{"formula": "Ti3S2Se4", "sg": "P3m1", "xc": "LDA", "density of states within about 0.2 eV of the Fermi energy [states/eV per atom]": 0.321}
{"formula": "MgLaCuAu", "sg": "R3m", "case": "cell parameters taken from MgLaPtAu", "xc": "r²SCAN", "density of states within about 0.2 eV of the Fermi energy [states/eV per atom]": 0.631, "⟨vF⟩ [10⁵ m/s]": 5.094, "Drude plasma energy ħω_p averaged over directions [eV]": 4.859, "ab-plane unscreened plasma frequency [eV]": 5.507, "bare c-axis plasma frequency ωp,c [eV]": 3.189, "ρ × λ (directional average) [10⁻¹⁶ Ω m²]": 12.34}